Computed values

r2SCAN meta-GGA predicts that Ba8Zn3HgO12 in P1, #1 has an enthalpy of mixing ΔH_mix from the C2/c end members Ba2ZnO3 and Ba2HgO3 of 5.554 meV atom⁻¹.